DFT-r2SCAN run on HfCo2Au (P4/mmm) finished: magnetic moment = 0.2 μ_B/atom
HSE06+D3(BJ) run on InGaS2 (R3m), +1% uniaxial strain along [0001], other dimensions held finished: lowest zone-center optical phonon frequency (negative if imaginary) = 23.57 cm-1
DFT-PBEsol run on AuCdGaTe3 (P1) (remark: doubtful: it relaxed to a cell whose proportions differ from the given one's by over 8%) finished: highest zone-center phonon frequency of the computed cell = 211.8 cm-1
DFT-HSE06 run on Mo2Si3C5 (R3m), -1% biaxial strain in the (0001) plane finished: computed bandgap = 0.0 eV
DFT-PBEsol run on Li4Mg3ZnAs4 (P-43m) finished: electron band mass = 0.31 m_0
DFT-r2SCAN run on K2ZrTaO6 (Fm-3m) finished: atomic volume = 14 Å³/atom
r2SCAN+D4 run on CuInSiS4 (I-4), -0.5% biaxial strain in the (001) plane finished: lowest zone-center optical phonon frequency (negative if imaginary) = 85.61 cm-1, direction-averaged optical dielectric constant = 6.240, n_avg (long-wavelength limit, mean over directions) = 2.498
DFT-PBEsol run on Ga2AlNAs2 (Cm) finished: B_0 = 90 GPa
DFT-HSE06 run on BaSrCdF6 (Imm2) finished: computed E_g^dir = 6.880 eV
rVV10 run on Nb2O2I3Br (P1) finished: B_0 = 34 GPa
DFT (LDA) run on LiInF4 (Cmmm) (remark: doubtful) finished: hole conductivity effective mass (directional harmonic mean) = 1.815 m_0
DFT-HSE06 run on RbCaIrH6 (F-43m) (remark: doubtful) finished: hole conductivity effective mass (directional harmonic mean) = 7.856 m_0
DFT-r2SCAN run on CdHg4SeTe4 (R3m) finished: atomic volume = 34 Å³/atom
PET-OMat-S (machine-learned potential) run on RhCuTe4 (P2/m) finished: atomic volume = 26 Å³/atom
DFT-PBEsol run on CsScTe2 (R-3m) finished: lowest zone-center optical phonon frequency (negative if imaginary) = 55.38 cm-1, average lattice thermal conductivity at room temperature = 2.049 W/m·K, lattice contribution to the thermal conductivity normal to the c axis at room temperature = 2.144 W/m·K, κ_ph ∥ c at room temperature = 1.859 W/m·K, isotopically pure lattice thermal conductivity κ_pure at room temperature, averaged over x, y and z = 2.061 W/m·K
MACE-MPA-0 (machine-learned potential) run on K2H2Se (C2/c) finished: E_f = -0.7 eV per atom
DFT-PBEsol run on Ba2AgAs (R3m) finished: c13 = 14.86 GPa, c33 = 33.51 GPa, c44 = 13.56 GPa, Hill-averaged Poisson ratio = 0.290, polycrystalline longitudinal sound velocity = 2.743 km s⁻¹, polycrystalline shear wave velocity = 1.491 km s⁻¹
DFT-r2SCAN run on BaPtSe (P6_3/mmc) finished: atomic volume = 26 Å³/atom
MS-PBEl run on rock-salt germanium carbide finished: density of states N(E) averaged over approximately E_F ± 0.2 eV = 0.414 states/eV per atom, average Fermi velocity = 7.320 10⁵ m/s, total energy with respect to the R3m structure = 884.2 meV atom⁻¹
DFT-HSE06 run on Ga2AlP3 (Cmc21) finished: computed bandgap = 2.3 eV
DFT-r2SCAN run on MgCdSTe (R3m), +2% biaxial strain in the (0001) plane, other dimensions held finished: computed bandgap = 1.3 eV
DFT-r2SCAN run on niobium disilicide (Cmcm), +2.4% (001) biaxial strain, out-of-plane dimension fixed finished: lowest zone-center optical phonon frequency (negative if imaginary) = 92.94 cm-1
vdW-DF-cx run on Hg4ZnS5 (I-4m2), +1% strain along [100], no Poisson relaxation (remark: doubtful: the gap is so narrow that the bands may be crossed or inverted) finished: computed bandgap = 0.0 eV
DFT-r2SCAN run on Cu3Se2 (R32) finished: density of states N(E) averaged over approximately E_F ± 0.2 eV = 0.859 states/eV per atom, intraband plasma frequency ω_p (isotropic average) = 2.828 eV, ħω_p,ab = 2.502 eV, intraband plasma frequency ω_p (E ∥ c) = 3.387 eV, bulk resistivity × MFP, directional mean = 14.45 10⁻¹⁶ Ω m², in-plane ρλ product = 18.61 10⁻¹⁶ Ω m²